Simulation summary

compound; space group; case; functional; remark; net spin moment of the cell [μB]; largest spin moment on one atom [μB]
GaAlN2; #21; mercury incorporated on the aluminum sublattice (Hg_Al), -0.5% biaxial strain in the (110) plane (cubic {100}), 1 in 8 substituted; PBE; -; 0.920; 0.104
YNbO4; P2/c; W substituting for Nb, 1 in 4; RPBE; -; 1; 0.629
Mg2TiGeO6; #146; neutral fluorine at an interstitial site (F_i), 40-atom host supercell; mBJ; -; 1; 0.211
CdZnSe2; P3m1; As substituting for Se (next to 3 Cd and 1 Zn), 1 in 18; WC; doubtful: the moment doesn't fit the electron count, so bands are partly filled on this k-mesh; 0.504; 0.198
MgZn3O4; P3m1; Cu substituting for Mg, 1 in 4; PBEsol; -; 0.999; 0.580
1:2 ordered perovskite barium magnesium niobate; -; titanium incorporated on the niobium sublattice (Ti_Nb), 16.7% Ti doping; r2SCAN; -; 0.999; 0.086
NiCrO4; Cmcm; Nb substituting for Cr, 16.7% Nb; WC; -; 11; 1.382
ScGaAl2N4; Pm; Cd substituting for Ga, 1 in 4; LDA; -; 1; 0.182
InGa3Al2N6; #8; neutral gallium vacancy defect (Vac_Ga) (site 3 of 3), 36-atom host supercell; r2SCAN+D4; -; 3; 0.530
α-CsCl; Pm-3m; neutral Cl vacancy, 32-atom cell; PBE; -; 0.926; 0.092
Li2TaNbO6; #146; neutral antisite lithium on the niobium sublattice (Li_Nb), 40-atom host supercell; PW91; -; 4; 0.848
Rb2SBr3I3; #160; strontium incorporated on the rubidium sublattice (Sr_Rb) (site 1 of 2), 25% Sr doping; r2SCAN; doubtful; 0.026; 0.008
BeMg2S2Se; #156; neutral beryllium vacancy defect (Vac_Be), 24-atom host supercell; PBE; doubtful: the moment doesn't fit the electron count, so bands are partly filled on this k-mesh; 1.668; 0.285
Sn4Ge9Si3; #156; indium incorporated on the tin sublattice (In_Sn) (site 1 of 4), 25% In doping; LDA; doubtful; 0.090; 0.057
tin diselenide (SnSe2); -; bismuth incorporated on the tin sublattice (Bi_Sn) in a sheet, 8.33% Bi doping; LDA; doubtful; 0.500; 0.069
magnesium tantalate (MgTa2O6); #31; phosphorus incorporated on the oxygen sublattice (P_O) (site 4 of 4), substitution level 1/24; WC; -; 1; 0.529